First-principles data

With Boltzmann equation in r2SCAN, with Hg's mass set to 50, we obtain for Y2HgO4 (space group P-3m1, trigonal) (temperature: 300, mass of: Hg, mass: 50.0) a mean lattice thermal conductivity at 300 K by the Boltzmann equation in r2SCAN, with one element's mass changed of 7.55 W/(m K), a lattice thermal conductivity in its best direction at 300 K by the Boltzmann equation in r2SCAN, with one element's mass changed of 8.03 W/(m K), a lattice thermal conductivity in its worst direction at 300 K by the Boltzmann equation in r2SCAN, with one element's mass changed of 6.58 W/(m K), a ratio of the best direction's lattice thermal conductivity to the worst's at 300 K by the Boltzmann equation in r2SCAN, with one element's mass changed of 1.22, a mean lattice thermal conductivity with one isotope of each element at 300 K by the Boltzmann equation in r2SCAN, with one element's mass changed of 7.56 W/(m K) and a mean width of the phonons, as a share of their frequency, at 300 K by the Boltzmann equation in r2SCAN, with one element's mass changed of 1.89 %.
With Boltzmann equation in r2SCAN+rVV10, with Te's mass set to 64, we obtain for La5AuTe4 (space group I4/m, tetragonal) (temperature: 300, mass of: Te, mass: 64.0) (remark: without scattering by electrons; metallic, and in good metals electrons carry most of the heat; the lattice part leaves out scattering by electrons, so may be too high) a mean lattice thermal conductivity at 300 K by the Boltzmann equation in r2SCAN, with one element's mass changed of 8.67 W/(m K), a lattice thermal conductivity in its best direction at 300 K by the Boltzmann equation in r2SCAN, with one element's mass changed of 12.29 W/(m K), a lattice thermal conductivity in its worst direction at 300 K by the Boltzmann equation in r2SCAN, with one element's mass changed of 6.87 W/(m K), a ratio of the best direction's lattice thermal conductivity to the worst's at 300 K by the Boltzmann equation in r2SCAN, with one element's mass changed of 1.79, a mean lattice thermal conductivity with one isotope of each element at 300 K by the Boltzmann equation in r2SCAN, with one element's mass changed of 8.71 W/(m K) and a lattice thermal conductivity along a at 300 K by the Boltzmann equation in r2SCAN, with one element's mass changed of 6.87 W/(m K).